- RbKCa2Sb2 (P4mm): DFT-r2SCAN (remark: doubtful) hole mass (harmonic mean over directions) 2.467 m_e
- FeCo2Ir6 (P-31m): SevenNet-l3i5 (machine-learned potential) (remark: not the ground state) energy of formation 0.00 eV per atom
- ZnHg4Se2Te3 (I-4m2): DFT-PBEsol calculated band gap 0.00 eV
- Li2MgGeTe4 (I-4): DFT-HSE06 calculated band gap 1.94 eV
- Zr3PtAl3Si2 (P-62m): DFT-PBEsol density of states within about 0.2 eV of the Fermi level 0.820 states/eV per atom, shear modulus (Hill average) 51.99 GPa, Young's modulus (Hill average) 138.8 GPa, elastic constant C11 177.0 GPa, elastic constant C12 98.89 GPa, elastic constant C13 130.7 GPa
- kawazulite (Bi2Te2Se), -1.5% uniaxial deformation along [1-100]: rVV10 volume 33.9 Å³ per atom
- Bi2SiO5 (Cmc2_1), uniaxial ε_[100] = -3%, ε⊥ = 0: DFT-r2SCAN static permittivity 36.0 [measured: unstrained Bi2SiO5 (orthorhombic, Cmc21): static permittivity = 30]
- MgZnTl2F6 (Fm-3m): DFT-PBEsol (remark: doubtful) hole mass (harmonic mean over directions) 1.683 m_e
- RuCu3Al4 (Cmmm): r²SCAN+SOC density of states within about 0.2 eV of the Fermi level 0.314 states/eV per atom
- PtCuAgZn (P4mm): DFT-HSE06 calculated band gap 0.00 eV
- Ga3Al2AsSb4 (Imm2): GW (G₀W₀@HSE06) calculated smallest direct gap 1.231 eV
- Cs2Al2P2S (C2/m), -2% (001) biaxial strain: DFT-r2SCAN (remark: without LO-TO splitting) top optical phonon 461 cm⁻¹
- Li2SrTiO4 (I-42m), keeping the Li2BaTiO4 lattice: DFT-HSE06 calculated band gap 6.21 eV
- MgSnO3 (C2/m): DFT-r2SCAN energy of formation -2.24 eV per atom
- HgSbOSe (C2): WC mean electron mass 0.25 electron masses
- V8Rh (I4/mmm), uniaxial ε_[001] = +2.4%, ε⊥ = 0: DFT-r2SCAN (remark: without LO-TO splitting) top optical phonon 319 cm⁻¹
- ScAlN2 (P4/mmm), -0.8% (001) biaxial strain: DFT-r2SCAN lowest optical phonon at the zone centre (negative if imaginary) 86.26 cm⁻¹
- Te2SeSO8 (Cm), +2% (010) biaxial strain: DFT-r2SCAN volume 16.0 Å³ per atom
- Ag4SnSb (P4/mmm): DFT-r2SCAN volume 20.4 Å³ per atom
- antiperovskite Ti3InN: HISS volume 14.3 Å³ per atom
- TiTaNbRh (F-43m): PET-OMAD-S (machine-learned potential) longitudinal speed of sound in a polycrystal 4.973 km/s, transverse speed of sound in a polycrystal 2.499 km/s, elastic Debye temperature 332.2 K
- MoPt2 (Immm), -0.8% (100) biaxial strain: MEAM (force field) lowest optical phonon at the zone centre (negative if imaginary) 88.60 cm⁻¹
- LaY2Sn (P4/mmm): r²SCAN+D3(BJ)-ATM energy of formation -0.38 eV per atom
- LiSnP (P3m1): DFT-r2SCAN (remark: doubtful: it includes the strain energy of another functional's geometry) energy of formation -0.37 eV per atom